Formula & Space group & Case & Functional & Remark & Result \\
\hline
beta-silicon nitride & P6_3/m, no. 176 & silicon-site zinc, uncharged, 2 unpaired e⁻ & HSE06 (partly with r²SCAN force constants) + T-matrix & not checked against measurements; leaves out scattering by the defect's spin or reorientation; this method makes the pure crystal's conductivity far too high; the force constants are rough & lowest resonant phonon-scattering frequency (sharp or broad, from the scattering phase shifts) 4.1 THz \\
alpha-aluminium oxide & R-3c, no. 167 & aluminum-site gallium complexed with an oxygen vacancy, total magnetic moment 0 μB for q = 0 and 1 μB for q = -1 & HSE06 & - & mass-weighted displacement ΔQ between the charge states (0/-1) 2.79 amu^½ Å; largest displacement of an atom between the charge states (0/-1) 0.26 Å \\
fluorinated wurtzite ZnO(0001), with 5.6 bridging F per nm² & - & etch step *ZnF2 + *O + HF(g) + H2O(g) → *ZnF2-F + *O-H + H2O(g), where F is shared with Zn and Zn (HF splitting its H-F bond over ZnF2 and O, with H2O as the proton's relay), 1.08 nm² supercell & ωB97M-V//r²SCAN+rVV10 & not checked against measurements; other bonds change too; the polar slab has an unscreened field; the product isn't quite the equation's & reaction energy (from the separated reactants to the separated products) -0.76 eV; reaction energy (from the separated reactants to the adsorbed products, before desorption) -1.87 eV; desorption energy of the gaseous product 1.11 eV \\
rhombohedral lanthanum aluminum oxide & R-3c, no. 167 & aluminum-site lithium, atoms exchanged with reservoirs of the pure elements & rev-vdW-DF2 with HSE06 band edges & not checked against measurements & formation energy with Fermi level in mid gap 3.63 eV; most stable charge with Fermi level in mid gap -2 e \\
V_O–N complex near the Al2SiO5/GaN(0001) interface & - & 0.8 Å into amorphous Al2SiO5 from interface 1 (Ga face, (0001), of GaN) & TASK & one site in one model; the same calculation in HSE06 missed its lab check & transition level above valence band of GaN (+2/0) 0.61 eV; transition level above valence band of GaN (0/-1) 1.67 eV \\
amorphous InGaZnO_x (In/Ga/Zn molar ratio 2/3/1) & - & O atom (bonded to 1 In, 1 Ga and 1 Zn at 1.91 to 2.14 Å), sample 7, generated by quenching, no defect introduced & LAK on r²SCAN geometries & such values missed their lab check; a learned potential made the glass & quadrupole coupling C_Q of ¹⁷O 2.82 MHz \\
Y2Si2O7 with an amorphous structure & - & one N2 molecule, energetically preferred site in one glass model, centered 2.34 Å from the nearest atom of the unperturbed network, closest approach N–O at 2.45 Å, guest at rest & r²SCAN+rVV10 & a learned potential made the glass & Bader charge of the molecule -0.08 e; bond length in the molecule 1.112 Å; largest displacement of an atom of the glass 0.31 Å; strain energy of the glass 0.27 eV \\
bare, unpassivated (110) GaAs & - & C atom (in C2H5; bonded to 2 H and C, and to Ga of the surface) of reacted GaEt3 (split into C4H10Ga (on As) and C2H5 (on Ga)), adsorbed at an areal density of 0.74/nm² & r²SCAN ΔSCF on r²SCAN+rVV10 geometries & not checked against measurements; other products may be lower & core-level C 1s binding-energy shift (relative to C bonded to 2 H, C and Ga in gaseous GaEt3) -1.39 eV; initial-state part of the C 1s shift (relative to C bonded to 2 H, C and Ga in gaseous GaEt3) 0.50 eV; final-state (screening) part of the C 1s shift (relative to C bonded to 2 H, C and Ga in gaseous GaEt3) -1.89 eV \\
gas-phase ligand exchange Hf(N(CH3)2)3Cp + AlCl3 → Hf(N(CH3)2)3Cl + AlCpCl2 & - & - & transition-state theory with Eckart tunneling on PBE0-D3(BJ)//ωB97X-D3(BJ) & not checked against measurements; overstated, as the saddle lies below the reactants; the pair may be trapped as a complex & log10 of the rate constant in cm³ molecule⁻¹ s⁻¹ (100 °C, high-pressure limit) -9.9; log10 of the rate constant in cm³ molecule⁻¹ s⁻¹ (200 °C, high-pressure limit) -11.2; log10 of the rate constant in cm³ molecule⁻¹ s⁻¹ (300 °C, high-pressure limit) -12.2; log10 of the rate constant in cm³ molecule⁻¹ s⁻¹ (400 °C, high-pressure limit) -12.9 \\
metal-ferroelectric-metal stack of (001)-oriented P4mm PbTiO3 and Al(001) electrodes at zero bias & - & 16 cation planes thick, ending in TiO2 below and PbO above, fcc Al strained to fit the film, abrupt single-domain model, polarized toward the top interface, at the interface that the polarization points toward & r²SCAN+rVV10 & not checked against measurements & distance from the film's outermost cations to the electrode's first plane 2.76 Å; buckling of the electrode's first plane 0.22 Å; Bader charge of the nearer half of the electrode -0.54 e/nm²; mean Bader charge of the film's outermost O -1.16 e; greatest height of the film's O beyond its outermost cations -0.58 Å \\
cubic titanium monocarbide & Fm-3m, no. 225 & fluorine at an interstitial site, lowest-energy site, F kicks out C and occupies its site, F coordinated by 6 Ti and 1 C, host C displaced off-lattice & r²SCAN & - & Bader charge of F -0.86 e; Bader volume of F 9.7 Å³ \\
Al(CH3)2 on aluminum-terminated γ-TiAl(110) with a pre-existing iodine coverage of 7.3 atoms per nm² & - & supercell area of 1.37 nm² & rev-vdW-DF2 & this method missed its lab check on clean surfaces; the surface itself rearranges; the layer rearranges into a lower form than its reference; an adsorbed state may be short-lived; the layer has a lower arrangement that the search missed; the search may have missed a lower arrangement of the layer; may include a further rebuilding of the surface; it binds differently on the clean surface & change in adsorption energy from the clean surface (positive if weaker) 0.24 eV \\
amorphous InGaZnO_x (In/Ga/Zn molar ratio 1/3/2) & - & In atom (bonded to 6 O; 2.83 Å from the defect) at interstitial H (charge +1; as a hydroxyl; nearest metals Ga at 2.3 Å, Zn at 2.4 Å, Zn at 2.4 Å, Ga at 2.7 Å and Zn at 2.7 Å) & r²SCAN & such values missed their lab check, which had only other elements; a learned potential made the glass & quadrupole coupling C_Q of ¹¹⁵In -263 MHz; field-gradient asymmetry η 0.78 \\
α-quartz silicon dioxide & P3_221, no. 154 & silicon-site hafnium complexed with silicon-site zirconium, charge -1, spin 1/2, about C1 symmetry, nucleus: O with 1 Si at 1.59 Å and 1 Hf at 1.95 Å, 4.65 Å from the atom with the most spin & HSE06 & a lower, rearranged state exists & principal ¹⁷O hyperfine value (smallest in size) -17.4 MHz; principal ¹⁷O hyperfine value (middle in size) -17.6 MHz; principal ¹⁷O hyperfine value (largest in size) -25.9 MHz; core-polarization part of the isotropic ¹⁷O hyperfine coupling 1.84 MHz \\
reaction Al(CH3CH(CH2)CH3)3* → Al(CH3CH(CH2)CH3)2* + CH3CH(CH2)CH3* on Al-terminated D023-ZrAl3(110) & - & - & harmonic transition-state theory on rev-vdW-DF2 & this method missed its lab check on barriers; no saddle, as the path falls straight to the products; a reactant or product has no intact minimum & log10 of the backward rate constant in s⁻¹ (300 °C, per site at unit coverages) 9.5 \\
bare Al(111) & - & ordered monolayer of the thiol C11H22S (R-SH → RS* + ½ H2, R = undec-10-enyl), 4.15 molecules per nm², 2 per cell & rev-vdW-DF2 & not checked against measurements & work function of the uncoated surface 4.23 eV \\
disilicon dinitride oxide & - & silicon recoil atom, sinoite structure, c < b < a, PKA bonded to 3 N and 1 O, 200-atom cell, 0 K, recoil along [-0.32 1 -0.84], 36° from the nearest bond direction, impact parameter 1.0 Å to the O atom 3.6 Å ahead, single trajectory at E_PKA = 61.6 eV & r²SCAN molecular dynamics & - & potential energy over the perfect crystal's (at 3.29 fs) 9.23 eV; potential energy over the perfect crystal's (at 4.99 fs) 14.51 eV; potential energy over the perfect crystal's (at 7.5 fs) 14.51 eV; potential energy over the perfect crystal's (at 10.95 fs) 19.41 eV; potential energy over the perfect crystal's (at 16.13 fs) 24.96 eV; potential energy over the perfect crystal's (at 25.22 fs) 32.72 eV \\
amorphous ternary oxide containing indium and gallium in a mole ratio of 1 to 5 & - & Ga atom (bonded to 4 O; 3.09 Å from the defect) at interstitial H (charge -1; as a hydroxyl; nearest metals Ga at 2.6 Å, Ga at 2.6 Å, Ga at 2.8 Å, Ga at 2.8 Å and In at 3.0 Å) & r²SCAN & not checked against measurements; a learned potential made the glass; the structure isn't a minimum in HSE06; metals trap two of the electrons, and in HSE06 such forms are almost never as stable as charge +1; includes a lasting rearrangement of the glass; without the cell's charged background, about 0.2 eV higher per unit of positive charge; with the core hole its sign may differ & initial-state Ga 1s binding-energy shift (relative to its element's mean in the defect-free film) 0.23 eV; initial-state Ga 1s binding-energy shift (relative to the same atom without the defect) -0.07 eV \\
amorphous Ga-Zn oxide (Ga:Zn = 1:1) & - & O atom (bonded to 2 Ga and 1 Zn; 2.35 Å from the defect) at interstitial H (charge -1; as a hydroxyl; nearest metals Ga at 2.4 Å, Ga at 2.6 Å, Zn at 2.7 Å, Ga at 2.8 Å and Ga at 2.8 Å) & LAK on r²SCAN geometries & such values missed their lab check; a learned potential made the glass; metals trap two of the electrons & quadrupole coupling C_Q of ¹⁷O 4.10 MHz \\
elementary step *SiF3 → *SiF2 + *F on tetragonal-phase MoSi2(110) with mixed Mo/Si termination & - & - & rev-vdW-DF2 & - & F-Si distance in the transition state (breaking bond) 2.81 Å; magnitude of the transition state's imaginary frequency (rigid slab) 43 cm-1; net Bader charge on the adsorbate in the transition state -0.89 e; zero-point correction to the forward barrier -0.03 eV \\
amorphous InGaZnO_x (In/Ga/Zn molar ratio 5/1/6) & - & O atom (bonded to 2 In and 2 Zn; 2.70 Å from the defect) at interstitial H (charge -1; as H on metal; nearest metals Zn at 1.7 Å, Zn at 1.9 Å, In at 2.3 Å, Zn at 2.5 Å and Zn at 3.1 Å) & r²SCAN & not checked against measurements; a learned potential made the glass; usually not the lowest form at this charge; includes a lasting rearrangement of the glass; without the cell's charged background, about 0.2 eV higher per unit of positive charge; with the core hole its sign may differ & initial-state O 1s binding-energy shift (relative to its element's mean in the defect-free film) 0.01 eV; initial-state O 1s binding-energy shift (relative to the same atom without the defect) 0.17 eV \\
wurtzite GaN & P63mc & In on Ga's site next to Zn on Ga's site, net spin 1 μB at charge 0 and 0 μB at charge -1 & DD-r²SCAN & - & mass-weighted displacement ΔQ between the charge states (0/-1) 1.69 amu^½ Å; largest displacement of an atom between the charge states (0/-1) 0.14 Å \\
clean (110) surface of molybdenum & - & band of the symmetric Mo-O stretch of O bonded to C and two Mo (mixed with the symmetric Mo-C stretch of C bonded to three Mo, O and W; one mode per cell) at the reacting site after the step W(CO)6 → W(CO)5* + CO*, 1.1 nm² surface cell & PBEsol & such values missed their lab check in r2SCAN+rVV10; the product may have lower forms & harmonic wavenumber 412 cm-1 \\
solid Dy(thd)3(bipy) & - & molecular crystal, space group P-1, 2 formula units per primitive cell & rev-vdW-DF2 & this method missed its lab check on differences between like compounds; this functional's sublimation energies depend on the pseudopotentials & static sublimation energy (no vibrations) 206.7 kJ/mol; sublimation enthalpy at 298 K 202.4 kJ/mol; energy to separate the crystal into unrelaxed molecules 225.0 kJ/mol; energy change of a free molecule on relaxing from its shape in the crystal -18.3 kJ/mol \\
Pd3Si-terminated Fe2P-type Pd2Si(0001) / 7.4 F atoms per nm² / Pd3Si2-terminated Fe2P-type Pd2Si(0001) junction & - & from the lower lead upward, close-packed rows aligned, the leads mutually twinned & LAK + Landauer transport & the same calculation in r2SCAN missed its lab check on sharp joins of pure metals; an idealized interface; may not be converged; a lower structure may exist & specific resistance 3.05 fΩ m²; mean electron reflection probability 59.4 %; Landauer conductance per area 0.1947 ×10¹⁵ S/m² \\
fluorinated monoclinic HfO2(-111) at a coverage of 18.3 F nm⁻² & - & one impact of a neutral 50 eV Xe atom, normal impact, in-plane distance from the aim point 1.14 Å for F (height 1.0 Å) and 1.30 Å for Hf (depth 0.5 Å), sample at 0 K, depths referenced to the topmost host atom, negative outward & r²SCAN molecular dynamics & one trajectory, not a mean & distance from the projectile to its nearest atom (at 1.3 fs) 3.60 Å; distance from the projectile to its nearest atom (at 8.9 fs) 2.99 Å; distance from the projectile to its nearest atom (at 16.5 fs) 2.42 Å; distance from the projectile to its nearest atom (at 24.3 fs) 2.00 Å; distance from the projectile to its nearest atom (at 32.6 fs) 2.00 Å; distance from the projectile to its nearest atom (at 41.6 fs) 2.15 Å \\
amorphous ternary oxide containing gallium and zinc in a mole ratio of 2 to 1 & - & Zn atom (bonded to 4 O; 3.51 Å from the defect) at an O vacancy (charge +2; the missing O was bonded to 2 Ga and 1 Zn; nearest metals Ga at 2.3 Å, Zn at 2.3 Å, Ga at 2.4 Å, Ga at 3.1 Å and Ga at 3.4 Å) & r²SCAN & not checked against measurements; a learned potential made the glass; without the cell's charged background, about 0.2 eV higher per unit of positive charge; with the core hole its sign may differ & initial-state Zn 1s binding-energy shift (relative to its element's mean in the defect-free film) 0.08 eV; initial-state Zn 1s binding-energy shift (relative to the same atom without the defect) 0.12 eV \\
boron adatom on ruthenium (10-10) & - & - & transition-state theory on PBEsol & the same calculation in r2SCAN+rVV10 missed its lab check on barriers & rate per path of hopping in the second easiest direction (25 °C) 5.4e-07 s⁻¹; rate per path of hopping in the second easiest direction (100 °C) 0.0038 s⁻¹; rate per path of hopping in the second easiest direction (250 °C) 95 s⁻¹; rate per path of hopping in the second easiest direction (400 °C) 26000 s⁻¹ \\
amorphous Ga-Zn oxide (Ga:Zn = 1:5) & - & O atom (bonded to 2 Ga and 1 Zn; 2.77 Å from the defect) (the lower in shift of 2 such) at an O vacancy holding two H (charge 0; as two H on metals; the missing O was bonded to 1 Ga and 3 Zn; nearest metals Zn at 1.6 Å, Ga at 2.0 Å, Zn at 2.2 Å, Zn at 2.3 Å and Ga at 3.3 Å) & r²SCAN & not checked against measurements; a learned potential made the glass; with the core hole its sign may differ & initial-state O 1s binding-energy shift (relative to its element's mean in the defect-free film) -0.07 eV; initial-state O 1s binding-energy shift (relative to the same atom without the defect) -0.18 eV \\
AlN (wurtzite), Zn content 8.33% and Zr content 8.33% of cation sites & - & (0001)-oriented film at +1% epitaxial strain, biaxial, one Al40Zn4Zr4N48 special quasirandom structure, uniform switching through the hexagonal layered (h-BN-type) phase & LDA & not checked against measurements & switching barrier 261.8 meV per formula unit; energy of the reversed state relative to the start, with the dopants left in place -1.1 meV per formula unit; spontaneous polarization (half the charge switched along c) 120.3 μC/cm² \\
loss of the cyclic CCHCHCHCH ligand from adsorbed Cu(cyclo-CCHCHCHCH) to the Cu(111) surface, leaving Cu* & - & - & harmonic transition-state theory on rev-vdW-DF2 & this method missed its lab check on barriers; an adsorbate's ring lies on the surface, and has nearly left its metal & log10 of the forward rate constant in s⁻¹ (200 °C) 5.7; log10 of the forward rate constant in s⁻¹ (300 °C) 6.9; log10 of the forward rate constant in s⁻¹ (400 °C) 7.8 \\
CH2C(CH2)N(ads) → CH2C(CH)N(ads) + H(ads) on Al/Cu-terminated η2-CuAl(001) in the b < c < a axis setting & - & - & harmonic transition-state theory on optB88-vdW//rev-vdW-DF2 & the same calculation in rev-vdW-DF2 missed its lab check on barriers; the surface itself rearranges & log10 of the backward rate constant in s⁻¹ (300 °C, per site at unit coverages) 4.4 \\